Crystal	Case	Method	Remark	Segregation energy from the energetically most favorable site in bulk rhodium (negative if exothermic) [eV]
Sb diffusion along the Σ5 (310)[001] symmetric tilt grain boundary in fcc Rh	-	GGA-PBEsol	the same calculation in r2SCAN missed its lab check	-0.72
As transport along the coincidence interface of Rh(111) with α-Al2O3(0001), Al-terminated	lattices matched 3:1 by surface cells, in-plane rotation 30°, Al2O3 lattice strained to fit by -2.2% and -2.2%	GGA-PBEsol	the same calculation in r2SCAN missed its lab check; an idealized interface; the cell's two interfaces act on each other across the thin layer	-0.58
Ni diffusing along the Rh(111)/TiN(111) CSL interface (Ti termination)	lattices matched 16:13 by surface cells, in-plane rotation 13.9°, TiN lattice strained to fit by -0.4% and -0.4%	GGA-PBEsol	the same calculation in r2SCAN missed its lab check; an idealized interface; metastable, as the host can rebuild around the defect	-0.22
interface diffusion of S along the Rh(111)‖3C-SiC(111) coincidence interface (Si-terminated 3C-SiC)	lattices matched 4:3 by surface cells, in-plane rotation 30°, SiC lattice strained to fit by 0.7% and 0.7%	GGA-PBEsol	the same calculation in r2SCAN missed its lab check; an idealized interface	-0.61